Task: estimate the r2SCAN on HSE06 geometries result for Ti on Al's site next to Zn on Al's site in wurtzite AlN in P63mc (charge -1, spin 1/2, about Cs symmetry, nucleus: Al with 4 N at 1.84 to 1.90 Å, 3.12 Å from the atom with the most spin, mean of 2 alike) (remark: the isotropic part lacks core polarization).
Answer: ²⁷Al Fermi contact coupling A_iso 7.05 MHz and b(²⁷Al) = (A∥ − A_iso)/2 0.88 MHz

Task: estimate the PBEsol on HSE06 geometries result for Mn on Al's site in alpha-Al2O3 in R-3c (charge -1, spin 5/2, about C3 symmetry, nucleus: Al with 6 O at 1.80 to 2.00 Å, 3.16 Å from the atom with the most spin, mean of 3 alike) (remark: the isotropic part lacks core polarization).
Answer: ²⁷Al Fermi contact coupling A_iso 1.88 MHz and b(²⁷Al) = (A∥ − A_iso)/2 0.63 MHz